- LaYO4 [Cm]: OFR2 directionally averaged hole effective mass (harmonic mean) 1.584 m_0